Computed values

Formula	Symmetry	Theory	Calculated lowest direct bandgap [eV]
Al3BN4	P3m1	SCAN	5.108